Computed values

[r2SCAN meta-GGA] Nb3Rh7 (space group Cmmm): formation energy from the elements = -0.57 eV per atom
[r²SCAN+rVV10] La3GaTe6 (space group Cmc21): formation energy from the elements = -1.47 eV per atom
[HSE06 hybrid DFT] BaTe4Y2 (space group Pnma): formation energy from the elements = -1.82 eV per atom
[r2SCAN meta-GGA] GaInO6Zn3 (space group R3m): formation energy from the elements = -1.78 eV per atom